First-principles data

crystal, symmetry, functional, plasma frequency [eV], rms Fermi velocity [×10⁵ m/s], resistivity times mean free path [×10⁻¹⁶ Ω m²], lowest plasma frequency [eV], highest plasma frequency [eV], resistivity times mean free path along best axis [×10⁻¹⁶ Ω m²]
hexagonal MnWP2, P63/mmc, r2SCAN meta-GGA, 2.98, 3.28, 19.5, 2.77, 3.07, 17.3
orthorhombic GaMoNb3, Imma, r2SCAN meta-GGA, 2.70, 2.92, 22.5, 2.33, 2.87, 20.2